In2B2PAs3 in Pmm2 / GGA-PBEsol / formation energy: 0.17 eV per atom